DFT results

r²SCAN run on Ca2FeN2 [Ibam] finished: maximum local magnetic moment = 3.07 Bohr magnetons, volume magnetization μ0M = 0.00 T, energy of the lowest non-ferromagnetic order relative to the ferromagnetic state = -7.3 meV per magnetic atom